Calculated properties

Formula, Case, Functional, Remark, ΔETS relative to the clean surface (gas-phase reference for both) [eV]
the reaction NH3* → NH2* + H* on Ru(10-15) precovered with 1.8 (EtCp) per nm², 1.69 nm² cell, RPBE//rev-vdW-DF2, the clean surface's cell may differ in width, 0.59
MoOCl4* + Si* → MoOCl3* + SiCl* on Mo(321) (5.4 Si/nm² precoverage), slab area 1.11 × 10⁻¹⁴ cm² per cell, optB88-vdW//rev-vdW-DF2, "the same calculation in rev-vdW-DF2 missed its lab check on clean surfaces' barriers; only an estimate, as no saddle converged; the clean surface's value is doubtful; the top lies below the separated reactants or products", 3.17